Computed values

compound; symmetry; functional; result
Mn5O8; C2/m; r²SCAN+U, quasi-harmonic to first order; "mean linear thermal expansivity α (r2SCAN+U, T = 300 K) 6.8 ppm/°C; r2SCAN+U mean CLTE, 300 K to 1000 K 8.3 ppm/°C; mode-averaged Gruneisen parameter ⟨γ⟩ at room temperature calculated with r²SCAN+U 1.06; thermal pressure coefficient (∂P/∂T)_V at room temperature (r2SCAN+U) 3.05 MPa/K; α_a(300 K) from r2SCAN+U 7.5 ppm/°C; axial thermal expansivity α_b (r²SCAN+U, T = 300 K) 6.6 ppm/°C"
Gd₂Cu(SO₄)₂(TeO₃)₂; P-1; r²SCAN+U, quasi-harmonic to first order; "mean linear thermal expansivity α (r2SCAN+U, T = 300 K) 13.6 ppm/°C; r2SCAN+U mean CLTE, 300 K to 1000 K 14.8 ppm/°C; mode-averaged Gruneisen parameter ⟨γ⟩ at room temperature calculated with r²SCAN+U 0.99; thermal pressure coefficient (∂P/∂T)_V at room temperature (r2SCAN+U) 2.13 MPa/K"
YMoO₃; Pnma; r²SCAN+U, quasi-harmonic to first order; "mean linear thermal expansivity α (r2SCAN+U, T = 300 K) 7.0 ppm/°C; r2SCAN+U mean CLTE, 300 K to 1000 K 8.1 ppm/°C; mode-averaged Gruneisen parameter ⟨γ⟩ at room temperature calculated with r²SCAN+U 1.40; thermal pressure coefficient (∂P/∂T)_V at room temperature (r2SCAN+U) 3.71 MPa/K"